[LAK on r2SCAN geometries] amorphous InGaZnO4, O atom (bonded to 2 In and 1 Ga at 1.80 to 2.10 Å), defect-free, quenched sample 5 (remark: such values missed their lab check; a learned potential made the glass): ¹⁷O quadrupole coupling C_Q (eQV_zz/h) = 4.78 MHz
[a mean-field microkinetic model on RPBE//rev-vdW-DF2 (worse than guessing on published processes)] thermal ALD of Ru on Ru(0001) from Ru(C6H6)(tmm), then CH3OH, doses: 10 Pa for 2 s then 100 Pa for 10 s, with 5 s purges, tmm: trimethylenemethane (remark: this model missed its lab check; the model has no sink for the precursor's carbon, so any that stays limits growth; no growth of Ru; that may be false, as this functional puts deposition too far uphill): net Ru atom uptake per ALD cycle at 100 °C = 0.00 atoms/nm², net Ru atom uptake per ALD cycle at 200 °C = 0.00 atoms/nm², net Ru atom uptake per ALD cycle at 300 °C = 0.00 atoms/nm², net Ru atom uptake per ALD cycle at 400 °C = 0.00 atoms/nm²
[HSE06-D3(BJ)//r2SCAN+rVV10 with a ωB97M-V cluster correction] α-quartz SiO2(0001) with a silanol number of 9.7 OH/nm² (all geminal), etch step (*O)SiF3 + Cl2(g) → *OCl + SiClF3(g) (Cl2 breaking the last Si-O back bond; once the site has reacted with 1 HF), 1.44 nm² cell (remark: not checked against measurements): adsorption energy ΔE_ads of the unreacted species (more negative = more strongly bound) = -0.20 eV, relative energy of the separated products (separated reactants = 0) = 1.60 eV, energy of reaction from infinitely separated reactants to surface-bound products prior to desorption = 1.16 eV, desorption energy of the gas-phase product = 0.44 eV
[HSE06 ΔSCF on r2SCAN+rVV10 geometries] bare (100)-oriented germanium surface with asymmetric dimers in a primitive (2×2) pattern, C atom (bonded to 3 H and C) of intact adsorbed EtSH, coverage 0.78 per nm² (remark: its lab check passed, but had no case like this): C 1s XPS peak position on a binding-energy scale zeroed at the adsorbate-free surface's vacuum level and calibrated with one measured line = 290.23 eV
[rev-vdW-DF2] RhO(acac) adsorbed on Rh(211), acac: acetylacetonate: adsorbate net charge from Bader charge analysis = -0.92 e, adsorbate-induced work function change, one adsorbate per 1.07 nm² = -0.47 eV, highest harmonic vibrational frequency of the adsorbate = 3054 cm^-1
[r2SCAN] amorphous In2O3, In atom (bonded to 6 O at 2.12 to 2.36 Å), defect-free, quenched sample 4 (remark: such values missed their lab check, which had only other elements; a learned potential made the glass): ¹¹⁵In NQCC (C_Q) = 200 MHz, electric field gradient asymmetry parameter = 0.17
[RPBE//rev-vdW-DF2] reaction Al(C2H5)(EtCp)* → Al(EtCp)* + C2H5* on Al-terminated RuAl(100): transition-state energy relative to the adsorbed reactant = 0.24 eV
[r2SCAN + a Boltzmann size-effect model] C16 copper dialuminide, (100) top surface, current along [001], single crystal with fully diffuse surfaces (remark: not checked against measurements; its bulk resistivity comes from a calculation that missed its lab check): 295 K resistivity of a 5 nm-thick film = 12.3 μΩ·cm, 295 K resistivity of a 10 nm-thick film = 8.95 μΩ·cm, 295 K resistivity of a 20 nm-thick film = 7.11 μΩ·cm
[r2SCAN-D4//ωB97X-D3(BJ)] the gas-phase ion-pair formation e⁻ + NbMe4 → NbMe3⁺ + CH3⁻ + e⁻ (remark: not checked against measurements): thermochemical threshold E_th(0 K) = 9.13 eV
[r2SCAN+rVV10] MeSH adsorbed on TiN(111), with a full layer of O in the places of the next N, coverage 1.08 per nm², intact (remark: an idealized termination): length of the shortest adsorbate-to-surface S-Ti bond = 2.68 Å, maximum change in S–C bond length upon adsorption = -0.005 Å, maximum change in S–H bond length upon adsorption = 0.004 Å, maximum change in C–H bond length upon adsorption = -0.001 Å
[RPBE] Rh(100) substrate with a pseudomorphic Mo coating (remark: the same calculation in r2SCAN+rVV10 missed its lab check on wetting; a layer relaxed to another structure in this method): ΔE_f (ML 3) per atom vs. unstrained bulk metal = 0.41 eV
[binary-encounter-Bethe (BEB) theory on Hartree-Fock orbitals with an ωB97M-V threshold] gaseous Re(OH), name: hydroxorhenium (remark: not checked against measurements; Hartree-Fock's electronic state may differ from DFT's): electron-impact ionization rate constant (Maxwellian EEDF, T_e = 2 eV) = 5e-16 m³/s, electron-impact ionization rate constant (Maxwellian EEDF, T_e = 3 eV) = 2.9e-15 m³/s, electron-impact ionization rate constant (Maxwellian EEDF, T_e = 5 eV) = 1.4e-14 m³/s, electron-impact ionization rate constant (Maxwellian EEDF, T_e = 10 eV) = 6e-14 m³/s
[ωB97M-V/SMD//B3LYP-D4] aqueous reaction that forms 2 mol of Sn(OH)4 from 1 mol each of H2O and Sn(OH)3(OSn(OH)3), undissociated molecules at 1 mol/L in pure water, no explicit solvent (remark: checked against only a few measurements): reaction free energy at 25 °C = -12.3 kJ/mol, reaction energy (electronic, no ZPE or thermal corrections) = 21.3 kJ/mol
[r2SCAN+rVV10//rev-vdW-DF2] conversion of the ring species cyclo[CH2CH2CH2CH2CH2CH]* to cyclo[CH2CH2CH2CH2CHCH]* with release of H* onto Mo(321) (remark: the same calculation in rev-vdW-DF2 missed its lab check): transition-state energy relative to the adsorbed reactant = 0.16 eV
[transition-state theory on HSE06-D3(BJ)//r2SCAN+rVV10] otherwise H-covered GaN(0001), strained by +3.0% in its plane, reaction NH2* + H* → NH3(g) (recombinative desorption) at two neighbouring top atoms (Ga-NH2 and Ga-H), H on three top atoms in four, 1.11 nm² cell (remark: r2SCAN+rVV10 missed its lab check on barriers; the products lie above the transition state): common logarithm of the reaction rate constant over the barrier (s⁻¹) at T = 700 °C = 5.8, common logarithm of the reaction rate constant over the barrier (s⁻¹) at T = 900 °C = 7.0, common logarithm of the reaction rate constant over the barrier (s⁻¹) at T = 1100 °C = 7.8
[HSE06] 4H-carborundum, (F_i–O_i) defect complex, 4H polytype, charge 0, spin 1/2, about Cs symmetry, nucleus: O with 1 C at 1.40 Å and 2 Si at 1.75 to 1.76 Å, part of the defect, 1.4 Å from the atom with the most spin (remark: this charge is never the stable one): principal component of A(¹⁷O) with the smallest absolute value = -19.3 MHz, intermediate-magnitude principal value of the ¹⁷O hyperfine tensor = -20.7 MHz, largest-magnitude principal value of the ¹⁷O hyperfine tensor = -50.9 MHz, core contribution to the ¹⁷O Fermi contact term = 5.98 MHz
[harmonic transition-state theory on RPBE//rev-vdW-DF2] reaction Sc(CH3CH(CH2)CH3)Cp2* → Sc(CH3C(CH2)CH3)Cp2* + H* on Al/Sc-terminated Al3Sc(111): log10 of the reverse reaction rate per site in s⁻¹ at unit coverages and 300 °C = 7.6
[transition-state theory on r2SCAN+rVV10] amorphous Al2O3 with 7.2 OH per nm², reaction Mo(CO)6 → Mo(CO)5* + CO at a full inhibitor layer of iodoethane (bound by EtI + H* → C2H5* + HI; 4.5 per nm²), 1.11 nm² cell, gas at 10 Pa (remark: not checked against measurements; no saddle was found; one patch of a glass that a learned potential made; the products lie above the transition state; the slab has a lower form; with estimated vibrations): log10 of the net rate per site in s⁻¹ at 150 °C, ignoring competing reactions = -18.3, log10 of the net rate per site in s⁻¹ at 250 °C, ignoring competing reactions = -14.8, log10 of the net rate per site in s⁻¹ at 350 °C, ignoring competing reactions = -12.4
[ωB97M-V//ωB97X-D3(BJ)] gaseous RuF(NH2)⁻, anion of: amidofluororuthenium: multiplicity of the electronic ground state = 4
[PBE0-D3(BJ)//ωB97X-D3(BJ)] gas-phase dissociative ionization e⁻ + NEt → H2CN⁺ (rearranged) + CH3 + 2 e⁻, parent molecule: ethylnitrene (remark: not checked against measurements): thermochemical threshold E_th(0 K) = 8.67 eV
[transition-state theory on optB88-vdW//r2SCAN+rVV10] bare Cu(111), reaction [C4H6O2]H* + RuO4 → [C4H6O2]ORuO2(OH)* at a full inhibitor layer of butanoic acid (bound by nPrCOOH → C4H7O2* + ½ H2; 6.1 per nm²), 1.48 nm² cell, gas at 10 Pa (remark: not checked against measurements; an unconfirmed saddle; with estimated vibrations): log10(k_−1/s⁻¹) for the reverse step at 250 °C = -5.2, log10 of the fraction of impinging molecules that react at 250 °C = -9.6
[HSE06] monoclinic hafnium dioxide, point defect O_i, charge -1, spin 1/2, about C1 symmetry, nucleus: Hf with 8 O at 2.06 to 2.31 Å, 2.1 Å from the atom with the most spin (remark: this charge is never the stable one): net spin within the atom's Voronoi cell = -0.016 electrons, s-orbital spin population in the atom's PAW sphere = -0.001 electrons, PAW-sphere p spin population of the atom = -0.001 electrons, d-orbital spin population in the atom's PAW sphere = -0.016 electrons
[ωB97M-V//ωB97X-D3(BJ)] gaseous SiMe(NMe2)2⁺, cation of: bis(dimethylamido)(methyl)silicon: multiplicity of the electronic ground state = 1
[HSE06+rVV10 on r2SCAN+rVV10 geometries] individual Ag atom on a free-standing 1H-MoSe2 membrane with a defect cut from its upper face by removing one Mo and three Se atoms bonded to it (remark: not checked against measurements; leaving the opening costs more): out-of-plane diffusion barrier across the sheet from the top side, from the landing site = 0.14 eV, permeation barrier through the sheet from the lower side, relative to the adsorption site where the atom lands = 0.06 eV, activation energy for penetration of the sheet from its lowest-energy site = 0.34 eV
[HSE06] diamond cubic elemental silicon, (Al_Si–In_Si) defect complex, charge -1, spin 1/2, about C3v symmetry, nucleus: Si with 3 Si at 2.33 to 2.34 Å and 1 In at 2.52 Å, 4.17 Å from the atom with the most spin, mean of 3 alike (remark: the isotropic part lacks core polarization): A_iso(²⁹Si) = -5.78 MHz, silicon-29 dipolar hyperfine coupling constant (A∥ − A_iso)/2 = -3.37 MHz
[RPBE on rescaled r2SCAN geometries] TiSi2 in Fddd, free-standing 2.98 nm thick (001) film, with a the shortest axis and c the longest, 14 atomic layers (remark: not checked against measurements): per-atom excess energy E_exc vs. bulk (0 K) = 0.104 eV atom⁻¹, excess energy per unit nominal surface area at 0 K = 1.75 J/m2
[transition-state theory on optB88-vdW//r2SCAN+rVV10] clean (110) facet of W, HfCl4 adsorbed on a full inhibitor layer of thiophene (bound by thiophene → C4H4S*; 2.7 per nm²), less one molecule per cell,, 1.48 nm² cell (remark: not checked against measurements; with estimated vibrations): activation energy of non-dissociative desorption at 250 °C (Arrhenius) = 2.23 eV, log10 of the first-order rate constant for molecular desorption in s⁻¹ at 150 °C = -8.3, log10 of the first-order rate constant for molecular desorption in s⁻¹ at 250 °C = -3.2, log10 of the first-order rate constant for molecular desorption in s⁻¹ at 350 °C = 0.3
[PBEsol] a 2-atom W cluster on bare InP(110), lowest form found, including any reaction with the surface (remark: the same calculation in r2SCAN+rVV10 missed its lab check; an atom lies within the surface; it reacts with the surface, and a lower structure may well be missing): per-atom dissociation energy of the supported cluster into isolated adatoms = 0.47 eV, formation energy per atom relative to the bulk metal = 2.36 eV, binding energy per atom relative to free atoms (positive = bound) = 6.78 eV
[harmonic transition-state theory on RPBE//rev-vdW-DF2] bond scission of adsorbed CH2N that gives CH2* and N* on cobalt (0001): log₁₀ of the forward rate constant k_f (s⁻¹) at 200 °C = -1.9, log₁₀ of the forward rate constant k_f (s⁻¹) at 300 °C = 0.7, log₁₀ of the forward rate constant k_f (s⁻¹) at 400 °C = 2.6, log10 of the reverse reaction rate per site in s⁻¹ at unit coverages and 300 °C = 3.1
[LAK on r2SCAN geometries] amorphous In-Zn oxide (In:Zn = 1:3), In atom (neighbours O at 2.16, 2.18, 2.19, 2.20, 2.24 and 2.45 Å; nearest metal Zn at 2.96 Å; 4.02 Å from the defect) at an O vacancy (charge +1; the missing O was bonded to 1 In and 3 Zn; nearest metals Zn at 1.6 Å, In at 2.1 Å, Zn at 2.1 Å, Zn at 2.5 Å and Zn at 3.1 Å) (remark: not checked against measurements; a learned potential made the glass; it may ionize in a larger cell; the isotropic part lacks core polarization; this form is never the stable one in HSE06): isotropic hyperfine constant A_iso of ¹¹⁵In = 85.0 MHz, ¹¹⁵In hyperfine coupling tensor principal component (smallest in magnitude) = 84.0 MHz, principal hyperfine parameter A_ii of ¹¹⁵In (second largest in magnitude) = 85.0 MHz, strongest principal hyperfine coupling to the indium-115 nucleus = 86.0 MHz
[r2SCAN ΔSCF on r2SCAN+rVV10 geometries] bare, unpassivated NiSi(010) (space group No. 62, Pnma setting, b shortest), Ni atom (bonded to 8 C) of intact adsorbed NiCp2, coverage 0.89 per nm² (remark: its lab check passed, but had no case like this; the thin slab distorts; the surface is metastable, as it has a lower form; partly dissociated, with a bond stretched by over 18%; its calibration, in a metal, may not carry over; a charge-transfer final state, so the main line may lie higher; less sure for a transition metal in a compound): Ni 2p3/2 core-level binding energy relative to E_F (calibrated against one experimental peak) = 853.26 eV
[r2SCAN] LaIr2Si2 in P4/nmm, r2SCAN structure: average Fermi velocity = 4.78 ×10⁵ m/s